Computed values

Formula & Space group & System & Functional & Remark & Calculated band gap [eV] \\
\hline
monoclinic ordered Hf0.25Zr0.25Ti0.5NiGe & #6 & strained +2.25% in shear between [010] and [001] & N12-SX & doubtful: the k-points may have missed a band edge, or a crossing of bands & 0.75 \\
cubic C3 Ge1 Hf4 & #221 & - & DFT (LDA) & - & 0.00 \\
AgZn2AlSe2S2 & Fmm2 & - & DFT-HSE06 & - & 2.60 \\
thortveitite-type Co2P2O7 & - & - & optB88-vdW+U+SOC & - & 2.66 \\